Calculated properties

Q: What does HSE06 (relaxed in HSE06) give for an O vacancy in amorphous InGaZnO4 of low density (5.53 g/cm³) (168-atom sample no. 5) (remark: a learned potential made the glass; not checked against measurements; the RPA puts such levels lower in energy; corrected for the glass's own relaxation)?
A: The thermodynamic (+2/0) level measured downwards from the conduction band minimum, with the site optimized separately for each charge state is -0.03 eV.